Simulation summary

amorphous HfO2 with 6.7 OH per nm², reaction O-H* + Si2Cl6 → O-Si(SiCl3)Cl2* + HCl (first ligand exchange; SiCl3 = trichlorosilyl), 1.19 nm² cell by r2SCAN+rVV10 (remark: one patch of a glass that a learned potential made; other bonds change too; the saddle covers only part of the step; so low a frequency is only rough) -> lower bound for the imaginary frequency ν‡ at the saddle point 71 cm⁻¹